{"formula": "HfO2", "sg": "P42/nmc", "case": "at 15 GPa", "xc": "HSE06@PBE", "calculated bandgap energy [eV]": 6.36, "experiment": "HfO2 (monoclinic, P21/c) at ambient pressure: band gap 5.7 eV"}
{"formula": "monoclinic Al1 In1 O6 Sc2", "sg": "Cm", "case": "at the lattice parameters of Sc2GaAlO6", "xc": "DFT (PBEsol)", "calculated bandgap energy [eV]": 2.96}
{"formula": "trigonal Ge1 O8 Si2 Zr1", "sg": "P3", "case": "pressurized to 2 GPa", "xc": "GLLB-SC", "calculated bandgap energy [eV]": 8.48}
{"formula": "tetragonal Cd1 Cu2 O4", "sg": "I4_1/a", "xc": "DFT-LDA", "calculated bandgap energy [eV]": 0.28}
{"formula": "monoclinic Mo1 Te8 W3", "sg": "Pm", "xc": "DFT (PBEsol)", "calculated bandgap energy [eV]": 0.00}
{"formula": "monoclinic As5 Ga8 P3", "sg": "P2", "xc": "HSE06@PBE", "calculated bandgap energy [eV]": 1.76}
{"formula": "orthorhombic Cu1 Ni1 Ru2", "sg": "Pmmm", "case": "biaxially strained by +3% in the (001) plane", "xc": "PW91", "calculated bandgap energy [eV]": 0.00}
{"formula": "hexagonal Mo1 Sn2", "sg": "P6_222", "xc": "DFT (PBE)", "remark": "doubtful: the gap is so narrow that the bands may be crossed or inverted", "calculated bandgap energy [eV]": 0.14}
{"formula": "rhombohedral Al5 N6 Sc1", "sg": "R3", "xc": "GW (G0W0@PBE)", "calculated bandgap energy [eV]": 5.21}
{"formula": "monoclinic Cl3 Cs2 I3 Ni2", "sg": "Cm", "case": "AFM stacking of FM (001) layers", "xc": "HSE03", "calculated bandgap energy [eV]": 2.78}
{"formula": "rocksalt zinc(II) oxide", "sg": "Fm-3m", "case": "biaxially strained by +1.5% in the (001) plane", "xc": "DFT-LDA", "calculated bandgap energy [eV]": 1.12, "experiment": "unstrained ZnO (P63mc): band gap 3.3 eV (298 K)"}
{"formula": "Heusler LuCu2In", "sg": "Fm-3m", "xc": "PBE+SOC", "calculated bandgap energy [eV]": 0.00}